Simulation summary

When a v$_{La}^{0}$ center in rhombohedral La$_{2}$PoH$_{4}$ [R$\bar{3}$m, rhombohedral] (49-atom cell, μ$_{i}$ = μ$_{i}$(pure element)) is calculated with PBEsol, the formation energy E$_{f}$ is 6.60 eV.
When monoclinic Pt$_{3}$PdZr$_{4}$Ge$_{4}$ [Pm, monoclinic] is calculated with MACE-MPA-0 (machine-learned potential), the formation energy per atom is -0.98 eV per atom.
We ran PBEsol+DMFT on the (001) face of orthorhombic CuSrS$_{2}$ [Cmcm, orthorhombic] (4.5 Å slab) and found that its largest long-lived d-shell local moment in the paramagnetic state is 0.000 μB and its largest instantaneous d-electron local moment is 0.491 μB.
We ran vdW-DF-C09 on a v$_{K}^{0}$ center (4-fold site) in alpha-NiK$_{3}$O$_{2}$ (24-atom cell, μ$_{i}$ = μ$_{i}$(pure element)) (remark: doubtful: it includes the strain energy of another functional's geometry) and found that its formation energy E$_{f}$ is 1.15 eV.
When Mo substituting for Ta in B-Ta2O5 [C2/c] (25% Mo) is calculated with PBEsol, the calculated widest DOS gap near the Fermi level E$_{F}$ is 2.104 eV and the calculated highest occupied to lowest unoccupied eigenvalue gap is 0.000 eV. As measured, undoped Ta2O5 (phase not stated) has a band gap of 3.9 eV.
We ran optB88-vdW on monoclinic Zn$_{3}$Hg$_{2}$Mg$_{2}$S$_{7}$ [Cm, monoclinic] (remark: doubtful: it includes the strain energy of another functional's geometry) and found that its formation energy per atom is -1.01 eV per atom.
We ran LDA on As substituting for P (4-fold site) in LaCu4P3 [P4/mmm] (1 in 12) (remark: doubtful: it includes the strain energy of another functional's geometry) and found that its energy of substitution is 0.32 eV.
When the (11$\bar{2}$0) face of rhombohedral HgNaF$_{3}$ [R3c, rhombohedral] (5.9 Å slab) is calculated with HSE06, the mean nearest-neighbour distance is 2.162 Å, the film thickness t from the outermost nuclear positions is 4.831 Å and the shortest interatomic distance d$_{min}$ is 2.028 Å.
We ran PBEsol on the (100) surface of TaIrZn2 [I-4m2] (10.4 Å film) and found that its work function φ is 4.79 eV.
We ran r²SCAN on the (101) surface of HfPdZn4 [P4/mmm] (11.5 Å film) and found that its mean nearest-neighbour distance is 2.630 Å, its film thickness t from the outermost nuclear positions is 10.46 Å and its shortest interatomic distance d$_{min}$ is 2.541 Å.
When tetragonal Pt$_{2}$TiMgSr [I$\bar{4}$m2, tetragonal] is calculated with PBEsol, the D(E) averaged from about 0.4 eV below to about 0.4 eV above E$_{F}$ is 0.892 states/eV per atom.
We ran HSE06 on the (010) surface of Ti5Ge [Cmmm] (12.7 Å film) and found that its D(E) averaged from about 0.2 eV below to about 0.2 eV above E$_{F}$ is 0.846 states/eV per atom.
We ran LDA on a v$_{Pd}^{0}$ center in tetragonal PdRuZr$_{4}$ [P4/mmm, tetragonal] (supercell size: 24 atoms) and found that its D(E) averaged from about 0.4 eV below to about 0.4 eV above E$_{F}$ is 0.919 states/eV per atom.
When the (100) face of tetragonal AuRb$_{3}$I$_{2}$ [I4/mmm, tetragonal] (7.6 Å slab) is calculated with HSE06, the calculated minimum direct band gap is 3.130 eV.
We ran PBEsol on tetragonal MoGaO$_{4}$F [P4/nmm, tetragonal] and found that its lattice parameter a is 6.781 Å, its unit cell dimension c is 3.987 Å, its crystallographic density D$_{x}$ is 4.504 g/cm^3, its mean nearest-neighbour distance is 1.815 Å and its shortest interatomic distance d$_{min}$ is 1.763 Å.
When the (100) surface of Rb2VCl3F [Immm] (8.4 Å film) is calculated with PBEsol (remark: not the ground state), the maximum atom-resolved spin moment is 2.239 μB.